DFT results

## TaCoSi [Pnma, #62]
WC results
formation enthalpy: -0.78 eV per atom